Simulation summary

freestanding ZrO2 membrane with (110) faces and 8 cation layers, derived from the polar oIII polymorph (Pca2_1), in-plane variable-cell relaxation, area A taken as cut, bare surfaces, polar axis ∥ [001]; HSE06 on r²SCAN+rVV10 geometries (remark: not checked against measurements); specific surface energy (mean of both faces) 1.51 J m-2; energy with respect to the bulk monoclinic (P21/c) phase 501.6 meV per cation; parent-crystal ΔE vs. bulk monoclinic (P21/c) 62.7 meV per cation; magnitude of the vacuum-level offset between the two faces 0.01 eV